compound & symmetry & theory & result \\
\hline
NbMn2Al5 & I4/mmm & DFT (r2SCAN) & intraband plasma frequency 2.93 eV; rms Fermi velocity ⟨v_F²⟩^(1/2) 3.41 ×10⁵ m/s; product of electrical resistivity ρ and carrier mean free path λ 21.7 ×10⁻¹⁶ Ω m²; smallest intraband plasma frequency 2.53 eV; ħω_p (max) 3.12 eV; best-axis ρλ 19.6 ×10⁻¹⁶ Ω m² \\
Sr5Al5Ge & P-6m2 & DFT (r2SCAN) & R(450 nm) 51 %; R(550 nm) 54 %; R(633 nm) 54 %; R(650 nm) 54 % \\